{"formula": "FeCu₃O₆", "sg": "#65", "case": "F on the O site (4-fold site), 1 out of 18", "xc": "BEEF-vdW", "remark": "not the ground state; doubtful", "density of states within about 0.4 eV of the Fermi energy [states/eV per atom]": 0.515, "degree of spin polarisation around E_F [%]": 21.71, "total spin moment per cell [μ_B]": 8.021, "largest atomic spin magnetic moment [μ_B]": 3.778}
{"formula": "ScAsSe", "sg": "#62", "case": "(001) face, 4.5-Å-thick slab", "xc": "PET-OMAD-S (machine-learned potential)", "γ_surf [J m⁻²]": 0.6}
{"formula": "EuSnF₇", "sg": "#4", "case": "(100) face, 11.8-Å-thick slab", "xc": "GGA-PBEsol", "average nearest-neighbor distance [Å]": 2.006, "distance between the top and bottom atomic planes of the slab [Å]": 11.98, "shortest interatomic distance d_min [Å]": 1.908}
{"formula": "ZnCd₂HgTe₄", "sg": "#111", "xc": "r²SCAN", "average volume per atom [Å3/atom]": 34}
{"formula": "Hf₅RhSb₂", "sg": "#140", "case": "(100) face, 10.9-Å-thick slab", "xc": "HSE06", "work function [eV]": 4.2}
{"formula": "famatinite-type Cu₃AsSe₄", "case": "Pd on the As site, 1 out of 4", "xc": "GGA-PBEsol", "density of states within about 0.4 eV of the Fermi energy [states/eV per atom]": 0.458}
{"formula": "CdHg₆ZnSe₈", "sg": "#111", "case": "neutral antisite Se on the Hg sublattice (site 3 of 3), 32-atom cell, chemical potentials of the pure elements", "xc": "AM05", "remark": "doubtful: it includes the strain energy of another functional's geometry", "formation energy E_f [eV]": 1.8}
{"formula": "Sr₂CaMg₃", "case": "(110)-oriented slab, thickness t ≈ 9 Å (ordered-cell indices)", "xc": "HISS+SOC", "calculated band-gap energy [eV]": 0.0}
{"formula": "Zr2VMnGe2", "sg": "P-4m2", "case": "(001) surface, 21.2 Å film", "xc": "GGA-PBEsol", "remark": "doubtful", "work function [eV]": 3.2}
{"formula": "Nb₂Ni₂GeSi", "sg": "#26", "case": "(010) face, 14.2-Å-thick slab", "xc": "r²SCAN", "work function [eV]": 4.1}
{"formula": "BaPdIn", "sg": "#12", "case": "(001) face, 5.7-Å-thick slab", "xc": "HSE06", "remark": "doubtful: it includes the strain energy of another functional's geometry", "γ_surf [J m⁻²]": 0.4}
{"formula": "Cd₄Te₃Se", "sg": "#215", "xc": "bond-order (force field)", "average volume per atom [Å3/atom]": 32}
{"formula": "LiPtPd₂", "sg": "#65", "xc": "GGA-PBEsol", "Debye temperature derived from elastic moduli [K]": 318.9}
{"formula": "TaRh₂Zn", "sg": "#139", "case": "(100) face, 4.1-Å-thick slab", "xc": "HSE06", "remark": "doubtful: it includes the strain energy of another functional's geometry", "γ_surf [J m⁻²]": 2.3}
{"formula": "chalcopyrite copper gallium disulfide", "xc": "DD-PBE0", "calculated largest energy gap near the Fermi level [eV]": 1.887, "calculated gap between the highest occupied and lowest unoccupied levels [eV]": 1.887, "lab value": "band gap 2.43 eV (chalcopyrite, direct)"}
{"formula": "Sr₂ZrTiO₆", "sg": "#12", "case": "Ba on the Sr site, 1 out of 6", "xc": "GGA-PBEsol", "substitution energy E_sub [eV]": 0.1}